Simulation summary

- HgPbO₃ (R32, no. 155), under biaxial strain of +2% in the (0001) plane, other dimensions fixed: DFT (PBE) (remark: doubtful) density of states within about 0.2 eV of the Fermi level 0.150 states/eV per atom
- PtCoB₂ (I4̄m2, no. 119), +0.5% (001) biaxial strain: RPBE density of states within about 0.2 eV of the Fermi level 0.286 states/eV per atom, energy relative to the unstrained cell 0.294 meV/atom, mean in-plane stress, positive in tension 1.246 GPa
- AlB2-type YSi₂, under biaxial strain of +3% in the (0001) plane, other dimensions fixed: PBEsol+SOC density of states within about 0.2 eV of the Fermi level 0.593 states/eV per atom
- FeNbAs2Cl2 (P-6m2): PBE+D3(BJ) density of states within about 0.2 eV of the Fermi level 0.569 states/eV per atom, spin polarisation near the Fermi level 22.71 %, largest spin moment on one atom 0.291 μB